When WPt6Ga in P4/mmm is calculated with DFT-PBEsol (remark: without LO-TO splitting), the maximum zone-center phonon frequency (no LO-TO splitting) is 187 cm^-1. We ran DFT-HSE06 on V₅Se₂S₂ in C2/m ((001) biaxial strain, ε∥ = +3.6%, ε⊥ = 0) and found that its N(E) within ~0.2 eV of EF is 0.442 states/eV per atom, its energy relative to the unstrained structure is 36.07 meV atom⁻¹ and its mean in-plane stress σ∥ (positive = tensile) is 9.887 GPa. When NaUO4 in R-3m (+3.6% biaxial strain in the (0001) plane, other dimensions held) is calculated with DFT-r2SCAN (remark: without LO-TO splitting), the maximum zone-center phonon frequency (no LO-TO splitting) is 772 cm^-1. When lithium orthothiostannate in I4̄2m is calculated with PET-OMAD-S (machine-learned potential), the elastic modulus C44 is 11.35 GPa, the Hill-averaged Poisson ratio is 0.270, the polycrystalline longitudinal sound velocity is 3.877 km/s, the vt (polycrystal) is 2.176 km/s and the θD^el is 261.5 K. We ran DFT-r2SCAN on Cs₃SbF₆ in R3 and found that its atomic volume is 23 A^3/atom. We ran MACE-MPA-0 (machine-learned potential) on TiNb4 in Fmmm (remark: without LO-TO splitting) and found that its maximum zone-center phonon frequency (no LO-TO splitting) is 171 cm^-1. When Cu₂Sb₂O₂SSe in P4mm is calculated with TASK, the calculated Eg is 0.8 eV. We ran vdW-DF-cx on Rb2ScSbTe4 in P2/m and found that its calculated Eg is 1.2 eV.